DFT results

## WSeTe, 2D slab, bilayer, 180° twist, Se on top of W
r2SCAN+rVV10 results
calculated minimum direct band gap: 0.741 eV

## Ta2MoWCN in #6, (1+1) SL
SCAN results
electronic DOS in a window of about ±0.4 eV centered on the Fermi energy: 0.449 states/eV per atom

## SbAsS2I2 in Pmc21, 2 + 2 superlattice
PET-OMat-S+D3(BJ) (machine-learned potential) results
highest phonon frequency at q = 0 for the cell used in the calculation: 353.8 cm⁻¹

## CsRbSe in #123, (4+4) SL
GGA-PBEsol results
calculated bandgap: 1.79 eV